DFT results

With DFT-LDA, we obtain for ZrMoRu in I4mm a density of states within about 0.2 eV of the Fermi level of 1.029 states/eV per atom and a mean Fermi velocity of 3.271 10⁵ m/s. Calculations on Ga3AlNbZr in R3m, No. 160 with HSE yield a formation energy of -0.43 eV/atom. With DD-r2SCANH, we obtain for H2InCl5 in P1 (on the lattice of H2GaCl5) a computed band gap of 6.80 eV. Calculations on RbPbSbBr2Cl4 in C2 with PET-MAD-S 1.6 (machine-learned potential) yield a highest zone-centre vibration of the computed cell of 228.9 cm⁻¹ and an energy of mixing from RbPbSbCl6 and RbPbSbBr6 in the P312 structure of -2.482 meV/atom.